Calculations on the (100) surface of BeHg2Te3 (Cmc21) (19.6 Å film) with r2SCAN+rVV10 (remark: doubtful: it includes the strain energy of another functional's geometry) yield a surface energy of 0.25 J/m2. Calculations on an antimony-on-aluminum substitution in wurtzite AlN (P63mc) (substitution level 1/36) with LDA (remark: doubtful: it includes the strain energy of another functional's geometry) yield a substitution energy of 6.76 eV. With r²SCAN, we obtain for Nb3Al2 (P4/mbm) a volume of 17.1 Å³/atom. With PBEsol, we obtain for a neutral H interstitial in tetragonal Na3SbS4 (P-421c) (32-atom cell) a computed gap between filled and empty levels of 0.000 eV.